Ca2SF2 in P-3m1 by DFT-HSE06 => volume 17.4 Å³/atom
Ta<sub>4</sub>Cr<sub>3</sub> in P6/mmm, no. 191, +1.2% uniaxial strain along [0001] by BEEF-vdW => volume 15.7 Å³/atom
Co<sub>2</sub>NiAl in P4/mmm, no. 123, at 6 GPa by DFT-r2SCAN => volume 10.9 Å³/atom
Ag<sub>2</sub>UO<sub>4</sub> in I4/mmm, no. 139 by DFT-PBEsol => volume 15.0 Å³/atom